Computed values

crystal, space group, method, energy of formation [eV per atom]
Al4PSb3, I-42m, MACE-MPA-0 (machine-learned potential), -0.2